First-principles data

At the HSE level, Hf on Al's site next to a vacancy of Al in θ-Al2O3 (C2/m) (charge -1, spin 1/2, on the Al site with 4 O at a mean 1.77 Å and the Al site with 6 O at a mean 1.93 Å, about Cs symmetry, nucleus: Al with 4 O at 1.75 to 1.80 Å, 3.13 Å from the atom with the most spin, mean of 2 alike) (remark: the isotropic part lacks core polarization) shows a smallest-magnitude principal component of A(²⁷Al) of 0.00 MHz, a principal ²⁷Al hyperfine coupling of second-largest magnitude of -1.70 MHz and a largest-magnitude principal component of A(²⁷Al) of -1.76 MHz.